* Ge(100) 2×1 with each dimer SH-capped on one atom and H-capped on the other, the SH-capped atoms all on the same side of the row, etch step (*Ge)2(*GeH)Ge(SH) + HBr(g) → (*Ge)2GeBr(SH) + *GeH2 (HBr breaking the Ge-Ge dimer bond), one Ge atom whose starting neighbours are S at 2.26, Ge at 2.45, Ge at 2.46 and Ge at 2.50 Å, A = 1.28 nm²: r2SCAN+rVV10 germanium-bromine distance in the transition-state geometry, for the bond that forms 3.43 Å, germanium-hydrogen distance in the transition-state geometry, for the bond that forms 1.81 Å, bromine-hydrogen distance in the transition-state geometry, for the bond that breaks 2.02 Å, r‡(Ge-Ge), bond cleaved in the reaction 3.06 Å, lower bound on the imaginary frequency of the transition state 594 1/cm